DFT results

When an iridium substitutional on tantalum in B-Ta2O5 (C2/c, monoclinic) is calculated with DD-RSH-CAM, the distance from the Ir atom to its nearest neighbour, O (charge +3) is 1.78 Å, the displacement of the Ir atom from the lattice site (charge +3) is 0.15 Å, the distance from the Ir atom to its nearest neighbour, O (charge +2) is 1.78 Å, the displacement of the Ir atom from the lattice site (charge +2) is 0.20 Å, the distance from the Ir atom to its nearest neighbour, O (charge +1) is 1.77 Å and the displacement of the Ir atom from the lattice site (charge +1) is 0.13 Å.

We ran r²SCAN on an iridium substitutional on zinc in wurtzite ZnO (P63mc, hexagonal) and found that its distance from the Ir atom to its nearest neighbour, O (charge +3) is 1.87 Å, its displacement of the Ir atom from the lattice site (charge +3) is 0.29 Å, its distance from the Ir atom to its nearest neighbour, O (charge +2) is 1.96 Å, its displacement of the Ir atom from the lattice site (charge +2) is 0.34 Å, its distance from the Ir atom to its nearest neighbour, O (charge +1) is 2.00 Å and its displacement of the Ir atom from the lattice site (charge +1) is 0.34 Å.

When Ir on Si's site in α-quartz SiO2 (P3221) is calculated with HSE06, the distance from the Ir atom to its nearest neighbour, O (charge -1) is 1.94 Å, the displacement of the Ir atom from the lattice site (charge -1) is 0.01 Å, the distance from the Ir atom to its nearest neighbour, O (charge -2) is 1.98 Å, the displacement of the Ir atom from the lattice site (charge -2) is 0.11 Å, the distance from the Ir atom to its nearest neighbour, O (charge -3) is 1.89 Å and the displacement of the Ir atom from the lattice site (charge -3) is 0.82 Å.